First-principles data

Crystal, Symmetry, System, Theory, Remark, Specific surface energy [J/m²], experiment
Na5SrCaP3(100) slab, I-4m2, 7.4 Å film, DFT (PBEsol), doubtful: it includes the strain energy of another functional's geometry, 0.61, -
MgCd4Se2Te3(100) slab, I-4m2, 9.0 Å film, MACE-MPA-0 (machine-learned potential), -, 0.21, -
Ni2GeSi(100) slab, P21, 13.8 Å film, DFT (PBE), doubtful: it includes the strain energy of another functional's geometry, 0.56, -
Ca2Cl3Br(11-20) slab, P-6m2, 9.4 Å film, revPBE+D3(BJ), doubtful: it includes the strain energy of another functional's geometry, 0.19, -
B2 CoAl(110) slab, Pm-3m, 12.1 Å film, DFT (LDA), doubtful: it includes the strain energy of another functional's geometry, 2.69, -
LaTiGe2(001) slab, Cmcm, 6.2 Å film, DFT (PBEsol), -, 1.45, -
LaYO3(10-10) slab, R32, 6.9 Å film, WC, doubtful: it includes the strain energy of another functional's geometry, 0.99, -
InN(110) slab, F-43m, 14.3 Å film, PET-OMAD-S (machine-learned potential), -, 1.45, -
TaIrSi(010) slab, Pnma, 3.8 Å film, MACE-MPA-0 (machine-learned potential), -, 2.40, -
Sc3InAlN5(110) slab, I4mm, 8.9 Å film, DFT (PBE), doubtful: it includes the strain energy of another functional's geometry, 0.83, -
PdSi(110) slab, P4/nmm, 9.6 Å film, SevenNet-0 (machine-learned potential), -, 0.51, -
galena (PbS), -, "(001) surface plane, 9.0 Å film", DFT (r2SCAN), -, 0.30, -
Al2GaP2As(11-20) slab, P3m1, 7.8 Å film, DFT (r2SCAN), -, 0.91, -
beta-tin Si, I41/amd, "(001) surface, 22.4 Å film", DFT (PBEsol), -, 1.17, Si (Fd-3m): surface energy 1.24 J/m²
LiNi2Sn(110) slab, Fm-3m, 8.5 Å film, PET-OMat-S (machine-learned potential), -, 1.02, -
corundum-type In2O3, R-3c, "(0001) surface, 4.9 Å film", MACE-MPA-0 (machine-learned potential), -, 1.15, -
ScInAl2N4, P3m1, "(11-20) surface, 6.6 Å film", DFT (PBE), doubtful: it includes the strain energy of another functional's geometry, 1.40, -
AuCu3-type ScIn3, Pm-3m, "(111) surface, 10.3 Å film", DFT (LDA), doubtful: it includes the strain energy of another functional's geometry, 0.84, -
CdZnSSe, Pmc21, "(010) surface, 14.1 Å film", PET-MAD-S 1.6+D3(BJ) (machine-learned potential), -, 0.56, -
Ga2NAs(11-20) slab, P3m1, 3.6 Å film, DFT (PBE), -, 0.02, -
InAl3As4(010) slab, Cm, 10.2 Å film, PET-OMat-S+D3(BJ) (machine-learned potential), -, 0.86, -
ferroelectric orthorhombic ZrO2(100) slab, -, 7.9 Å film, DFT (r2SCAN), "doubtful: the cells may differ in a second way, such as a distortion that only some of them made, so their differences needn't come from the stated change", 1.41, "ZrO2 (monoclinic, P21/c): mean surface energy 2.9 J/m² (surface enthalpy, hydrated surface, averaged over facets, calorimetry on nanoparticles)"
Mg2ZnO3, P-3m1, "(10-10) surface, 7.8 Å film", DFT (PBE), doubtful: it includes the strain energy of another functional's geometry, 2.84, -
Bi2Sb2SeTe5(010) slab, Cm, 8.6 Å film, DFT (PBEsol), -, 0.42, -
ZrTiO4, P21212, "(010) surface, 5.1 Å film", DFT (r2SCAN), doubtful: it includes the strain energy of another functional's geometry, 1.18, -
GeSe2, I-42d, "(110) surface, 12.8 Å film", PET-OMAD-S (machine-learned potential), -, 0.51, -
CsCl-type CsI(110) slab, -, 6.4 Å film, PBE+D3(BJ), doubtful: it includes the strain energy of another functional's geometry, 0.20, -
CdZnS2(11-20) slab, P3m1, 6.0 Å film, CHGNet 0.3.0+D3(BJ) (machine-learned potential), -, 0.45, -
Co3Pd2(001) slab, C2/m, 12.3 Å film, DFT (PBEsol), -, 2.30, -
ZnO(10-10) slab, -, 5.6 Å film, Tersoff (force field), -, 0.59, -
β-Sn3N4, P63/m, "(0001) surface, 8.7 Å film", PBE+D3, doubtful: it includes the strain energy of another functional's geometry, 1.70, -
Al(111) slab, -, 14.0 Å film, DFT (PBE), -, 0.82, "Al (fcc, Fm-3m): mean surface energy 1.14 J/m²"